DFT results

rutile GeO2, nearest-neighbor Al_Ge–H_i pair, lowest-energy structure taken separately for each charge / DD-r2SCAN (remark: not checked against measurements) / P_min (q = 0), lowest principal value of the elastic dipole tensor P_ij (P > 0 for expansion): -0.1 eV / intermediate principal elastic dipole component, charge 0 (sign convention: positive = expansive): 1.8 eV / largest principal value of the elastic dipole tensor in charge state 0 (positive for lattice expansion): 8.0 eV
a-InGaZnO (In:Ga:Zn = 3:2:1), Ga atom (bonded to 4 O; 2.41 Å from the defect) at interstitial H (charge +1; as a hydroxyl; nearest metals Ga at 2.4 Å, In at 2.6 Å, In at 2.9 Å, In at 2.9 Å and In at 3.1 Å) / LAK on r2SCAN geometries (remark: such values missed their lab check; a learned potential made the glass; includes a lasting rearrangement of the glass) / ⁷¹Ga C_Q: 20.2 MHz
the reaction CH3C(CH3)NH* → CH3C(CH3)N* + H* on Mo(110) / r2SCAN+rVV10//rev-vdW-DF2 (remark: not checked against measurements) / ΔE of reaction with adsorbates at infinite separation: -1.14 eV
Si0.5Ge0.5(100)-(2×1), with one Cl on each dimer atom, etch step (*Ge)2GeCl2 + H(g) → (*Ge)GeHCl2 + *Ge• (H• breaking the Ge-Ge back bond; once the site has reacted with 1 Cl2), at a site where one Ge atom starts bonded to Cl at 2.14, Cl at 2.25, Ge at 2.43, Ge at 2.53 Å, 1.22 nm² cell / HSE06-D3(BJ)//r2SCAN+rVV10 with a CCSD(T) cluster correction (remark: not checked against measurements; includes the strain of a crowded layer; one random arrangement of the alloy) / E(product) − E(separated reactants): -2.18 eV
a-InGaZnO (In:Ga:Zn = 4:2:3), In atom (bonded to 5 O and 1 H; to 5 O without the defect; 2.03 Å from the defect) at interstitial H (charge -1; as H on metal; nearest metals In at 1.8 Å, In at 2.0 Å, Ga at 2.1 Å, In at 2.6 Å and In at 3.5 Å) / r2SCAN (remark: not checked against measurements; a learned potential made the glass; usually not the lowest form at this charge; without the cell's charged background, about 0.2 eV higher per unit of positive charge; with the core hole its sign may differ) / initial-state In 1s core-level shift (CLS) from the mean In binding energy in the defect-free film: -0.04 eV / In 1s binding energy shift in the initial-state approximation, relative to the same atom without the defect: -0.11 eV
MgCl2(10-14), top Mg atom (originally bonded to 5 Cl) carrying 2 THF, 1.56 nm² cell / r2SCAN+rVV10 (remark: a state may be metastable) / Bader charge of the Mg atom: 1.76 e / total Bader charge of the ligands: -0.02 e / displacement of the Mg atom away from the surface: 0.98 Å / d_min(Mg–surface): 2.43 Å / number of surface bonds retained by the Mg atom: 3
freestanding (111)-oriented HfO2 thin film 5 cation layers thick, cut from the ferroelectric orthorhombic Pca2_1 phase, bulk P along [001], H2O surface density of 1 per 45 Å² on each of the two faces / PBEsol on r2SCAN+rVV10 geometries (remark: not checked against measurements; includes the effect of the field from its faces' net charge) / surface excess energy per unit area relative to the parent crystal and gaseous H2O at 0 K, averaged over both sides: 0.844 J/m^2 / energy with respect to the bulk monoclinic (P21/c) phase and isolated H2O at 0 K: 296.7 meV per cation
wurtzite AlN with Hf on 6.25% of the cation sites and compensating vacancies on 2.08% of the cation sites, stress-free, one quasi-random Al44Hf3N48 cell, uniform polarization reversal through the layered hexagonal structure / HSE06 on r2SCAN+rVV10 geometries (remark: not checked against measurements) / energy barrier for polarization reversal: 175.7 meV per formula unit
disordered RuO2 layer on Ru(0001), with 3.8 OH per nm² (a model of ruthenium's native oxide), HfCl4 adsorbed on a full inhibitor layer of acetic acid (bound by AcOH + OH* → C2H3O2* + H2O; 3.8 per nm²), less one molecule per cell,, 1.57 nm² cell, gas at 10 Pa / transition-state theory on rev-vdW-DF2//r2SCAN+rVV10 (remark: not checked against measurements; a better pose may have been missed; its electronic state is in doubt; one patch of a glass that a learned potential made; the reference layer relaxed to a lower form; with estimated vibrations) / common logarithm of the fraction of sites occupied by the intact molecule at equilibrium at 250 °C, disregarding reactions: -1.6
(2×1) Si(100) with Cl on every dimer atom, one each, etch step (*Ge)2SiCl2 + Cl(g) → (*Ge)SiCl3 + *Ge• (Cl• breaking the Si-Ge back bond, from the Si side; once the site has reacted with 1 Cl2; Ge in place of two of the site's Si neighbours), 1.18 nm² supercell / transition-state theory on RPBE//r2SCAN+rVV10 (remark: r2SCAN+rVV10 missed its lab check on barriers; includes the strain of a crowded layer; semilocal DFT tends to lower or remove radicals' barriers; the path was followed in a higher electronic state; the saddle may be that of another motion) / base-10 logarithm of the forward rate constant in s⁻¹ at 25 °C, with the adsorbed state as the initial state: 8.8 / base-10 logarithm of the forward rate constant in s⁻¹ at 250 °C, with the adsorbed state as the initial state: 10.2
(100) surface of HfF4, ligand transfer F* + TiCl4 → Cl* + TiFCl3, which hands Cl to a top Hf atom (originally bonded to 6 F), 1.52 nm² supercell / transition-state theory on r2SCAN+rVV10 (remark: this method missed its lab check on barriers; a higher saddle may lie on the way; a lower path may exist; the products lie above the transition state; the saddle may be that of another motion) / log10 of the reaction rate per free site (s⁻¹) from the gas at 1 Torr and 350 °C: 4.3 / base-10 logarithm of the forward rate constant in s⁻¹ at 150 °C, with the adsorbed state as the initial state: 7.8 / base-10 logarithm of the forward rate constant in s⁻¹ at 250 °C, with the adsorbed state as the initial state: 8.8 / base-10 logarithm of the forward rate constant in s⁻¹ at 350 °C, with the adsorbed state as the initial state: 9.4
the first intermediate in the aqueous cleavage of the Si-Si bond of SiH2(OH)-Si(OH)3 (a cluster model of silicon) by OH⁻, 3 further explicit waters, etchant at 1 mol/L, associative path; at this point: adduct / B3LYP-D4/C-PCM / length of the Si–Si bond to the leaving group: 2.368 Å